Calculated properties

optB88-vdW run on monoclinic Co2Ni7Sc3 (space group C2/m) finished: density of states within about 0.4 eV of the Fermi level = 1.035 states/eV per atom, spin polarisation near the Fermi level = -30.91 %, largest spin moment on one atom = 1.206 μB
TM run on D03 AlCu3, Pd-for-Al substitution, dopant: Pd, 25% finished: density of states within about 0.4 eV of the Fermi level = 0.312 states/eV per atom
r²SCAN run on rhombohedral BiSSc2 (space group R-3m), As-for-Bi substitution, sublattice concentration 1/7 finished: density of states within about 0.4 eV of the Fermi level = 0.459 states/eV per atom
TASK run on orthorhombic Br2Cl2Re (space group Immm), S-for-Cl substitution, sublattice concentration 1/12 finished: net spin moment of the cell = 1.004 μB, largest spin moment on one atom = 1.865 μB